1. monoclinic TiSnSi (C2/c, monoclinic): Eliashberg theory (on r²SCAN's linear response, with PBEsol's spin-orbit correction) linear specific heat coefficient γel (r2SCAN, incl. any SOC correction) 3.77 mJ/(mol K²), superconducting transition temperature from anisotropic Eliashberg theory in r2SCAN, including any correction for spin-orbit coupling 0.3 K, electron-phonon coupling parameter λel-ph 0.40, superconducting critical temperature Tc from the isotropic Eliashberg equations 0.2 K, clean-limit London penetration depth (r2SCAN, with any spin-orbit correction) 51 nm, ξ_clean (r²SCAN, incl. spin-orbit coupling correction, if any) 2477 nm
2. monoclinic MgZn₂Se₃ (Cc, monoclinic): derived from AMSET without the carriers' screening of phonons (r²SCAN's bands fitted to HSE06's, with spin-orbit coupling), and from the phonons' Boltzmann equation (r²SCAN) peak n-type ZT at 900 K with the lattice thermal conductivity scaled from 300 K 0.121
3. trigonal strontium magnesium tantalate (Sr₃MgTa₂O₉) (P3̄m1, trigonal): DFT-r2SCAN ion-clamped dielectric constant 4.02, frequency of the lowest-lying optic mode at the zone centre -13 cm⁻¹, highest zone-centre phonon wavenumber with the longitudinal-optical (LO) correction 879 cm⁻¹
4. orthorhombic TaNiAl (Amm2, orthorhombic), (111)-oriented surface: DFT-r2SCAN γ_surf 2.52 J m-2